- monoclinic CO4Si (space group P2_1, #4): PBE (remark: doubtful) hole mass (harmonic mean over directions) 3.106 m_e
- hexagonal BeP2SSc2 (space group P-6m2, #187), at 3 GPa: PBE (remark: doubtful: the gap is so narrow that the bands may be inverted) hole mass (harmonic mean over directions) 0.373 m_e
- HfSiO4 (space group R-3m), +1.5% biaxial strain in the (0001) plane: PBE (remark: doubtful) hole mass (harmonic mean over directions) 1.886 m_e
- ScBi2AlO6 (space group R3): SCAN (remark: doubtful) hole mass (harmonic mean over directions) 2.608 m_e